Calculated properties

crystal; symmetry; method; remark; formation energy from the elements [eV atom⁻¹]
InO₃Y; No. 155; WC; doubtful: it includes the strain energy of another functional's geometry; -2.60
AlGa₃Sb₄; No. 156; DFT (PBEsol); -; -0.11
Bi₄CdGaSr₂; No. 119; DFT (LDA); -; -0.48
rock-salt TeY; -; LAK; -; -1.30
LaPd₂Si₃; No. 191; DFT (PBE); -; -0.62
LiRbS; No. 194; PET-OMAD-S+D3(BJ) (machine-learned potential); -; -1.31
HfTlAlBi2; P-4m2; r²SCAN+rVV10; doubtful: it includes the strain energy of another functional's geometry; 0.14
NaAuClBr; R3m; MACE-MPA-0 (machine-learned potential); -; -0.93